Calculated properties

| Crystal | Space group | Case | Functional | Result |
|---|---|---|---|---|
| cubic MgHfPd2 | Fm-3m, #225 | under biaxial strain of +3% in the (111) plane | r2SCAN | unit-cell parameter a 6.553 Å; volumetric mass density 9.831 g/cm3; mean nearest-neighbour (NN) spacing 2.724 Å; minimum first-shell coordination distance d_min of Mg 2.716 Å; first-shell Mg bond distance (max.) 2.877 Å; strain along the (111) plane normal -2.569 % |
| orthorhombic Cs2Pd2PtSe4 | Fmmm, #69 | (010)-plane biaxial strain: +1.5%, cell clamped out of plane | r2SCAN+D3(BJ) | energy relative to the unstrained structure 2.053 meV/atom; direction-averaged in-plane stress σip (positive for tension) 0.735 GPa |